Calculated properties

monoclinic HfO2 (P21/c), Sc on Hf's site next to Zr on Hf's site, charge +1, spin 1, about C1 symmetry, nucleus: Hf with 7 O at 2.04 to 2.24 Å, 2.16 Å from the atom with the most spin
functional: hybrid DFT (HSE06)
remark: the isotropic part lacks core polarization
smallest-magnitude principal value of the ¹⁷⁷Hf hyperfine tensor: -8.42 MHz
¹⁷⁷Hf A-tensor eigenvalue of intermediate magnitude: -8.64 MHz
¹⁷⁷Hf HFC principal value A_ii (greatest in magnitude): -9.75 MHz